Calculated properties

formula, symmetry, method, result
triclinic FeNa4O4, "P-1, #2", r2SCAN, hole mass (at 35° from the normal to the bc plane) 1.5 m_e
monoclinic As4HfNi3PdZr2, "Pm, #6", r2SCAN, resistivity times mean free path along worst axis 189 ×10⁻¹⁶ Ω m²
cubic AlCaMgSr, "F-43m, #216", r2SCAN, interband ε2 (3 eV) 5.6; interband ε2 (5 eV) 2.3
cubic Ba2NiO6Pa, "Fm-3m, #225", r2SCAN+U, "sizes of spin moments (with spin-orbit coupling, Ni) 1.40 μB; net spin moment (with spin-orbit coupling) 1.05 μB per formula unit"